According to PBE+D3(BJ), a 2D sheet of AlNbAs₂Br₂ (space group Pm, No. 6) (1 layer) (remark: doubtful) has a VBM depth below vacuum of 5.34 eV.